Calculated properties

crystal  case  method  remark  quadrupole coupling C_Q of ¹⁷O [MHz]
underdense amorphous InGaZnO4 of density 5.24 g/cm³  O atom (bonded to 1 In and 2 Ga; 3.42 Å from the defect) at interstitial H (charge -1; as a hydroxyl; nearest metals Zn at 2.6 Å, In at 2.7 Å, In at 2.7 Å, Ga at 3.0 Å and Ga at 3.3 Å)  HSE06 on r2SCAN geometries  such values missed their lab check; a learned potential made the glass; metals trap two of the electrons, and in HSE06 such forms are almost never as stable as charge +1; includes a lasting rearrangement of the glass  5.16